Calculated properties

Within TPSS, Ba4PTe2I (I4/mmm) is found to have a calculated Eg^dir of 0.980 eV.
Pb2Cd2SSe3 (P3m1) was studied in HSE06, where its calculated Eg^dir equals 2.106 eV.